Calculated properties

Q: What does MACE-MPA-0 (machine-learned potential) give for Zr3In [P63/mmc]?
A: The bulk modulus is 98 GPa.

Task: estimate the MACE-MPA-0 (machine-learned potential) result for As4 Ga7 Sb3 [R3m].
Answer: bulk modulus 52 GPa

Q: What does DFT (PBEsol) give for Bi1 K1 Sr1 [P4/nmm]?
A: The bulk modulus is 15 GPa.

Q: What does rVV10 give for C$_{6}$H$_{8}$Br$_{4}$Hg$_{2}$N$_{2}$ [P-1] (in the C$_{6}$H$_{8}$Cl$_{4}$Hg$_{2}$N$_{2}$ lattice)?
A: The bulk modulus is 25 GPa.

Q: What does DFT (PBEsol) give for Cd2Ge3O8 [C2/m]?
A: The bulk modulus is 155 GPa.

Q: What does r2SCAN meta-GGA give for InAl4P4Sb [Imm2]?
A: The bulk modulus is 78 GPa.

Q: What does r2SCAN meta-GGA give for Cu1 Hg1 Sc1 Te3 [Cm]?
A: The bulk modulus is 45 GPa.

Task: estimate the DFT (PBEsol) result for Co1 Fe1 Ni2 [I-4m2].
Answer: bulk modulus 226 GPa

Task: estimate the PET-OMat-S (machine-learned potential) result for Bi1 Ca2 Se6 Ti1 [R-3].
Answer: bulk modulus 45 GPa

Task: estimate the PET-MAD-S 1.6 (machine-learned potential) result for Cs3 F6 Rh1 [Fm-3m].
Answer: bulk modulus 36 GPa

Q: What does DFT (PBEsol) give for Al4 C1 N2 S1 [I-42m]?
A: The bulk modulus is 153 GPa.

Q: What does r2SCAN+D3(BJ) give for C5H4Cl2OS2 [C2/c] (on the lattice of C5H4Br2OS2)?
A: The bulk modulus is 8 GPa.

Task: estimate the DFT (PBEsol) result for Ag3 Pd1 Sr4 [R-3m].
Answer: bulk modulus 37 GPa

Task: estimate the HSE06 hybrid DFT result for TiNi3 [Pmmn].
Answer: bulk modulus 208 GPa

Q: What does r2SCAN meta-GGA give for Cr1 Cu2 Pd5 [I4/mmm] (remark: not the ground state)?
A: The bulk modulus is 169 GPa.

Q: What does PET-OMat-S (machine-learned potential) give for C8 Co1 Fe1 Sr6 [P-1]?
A: The bulk modulus is 51 GPa.

Q: What does r2SCAN meta-GGA give for CrFe2Al [F-43m]?
A: The bulk modulus is 117 GPa.

Q: What does PET-OMat-S (machine-learned potential) give for PtAgSn6 [R-3]?
A: The bulk modulus is 55 GPa.

Task: estimate the DFT (PBEsol) result for Cu2 La3 Li4 [C2/m].
Answer: bulk modulus 24 GPa

Task: estimate the DFT (PBEsol) result for Br6 Fe1 K2 Na1 [Fm-3m] (remark: not the ground state).
Answer: bulk modulus 20 GPa

Task: estimate the PET-OMat-S (machine-learned potential) result for Al4 Cd1 P4 S1 [R3m].
Answer: bulk modulus 76 GPa

Task: estimate the DFT (PBEsol) result for Pt7 Rh2 [Fmmm] (in the Co$_{2}$Pt$_{7}$ lattice).
Answer: bulk modulus 348 GPa

Q: What does HSEsol give for Cu1 Pd2 Sn1 [P4/mmm]?
A: The bulk modulus is 167 GPa.

Task: estimate the r2SCAN meta-GGA result for In1 O6 Sb1 Sc2 [R3] (in the Sc$_{2}$BiSbO$_{6}$ lattice).
Answer: bulk modulus 39 GPa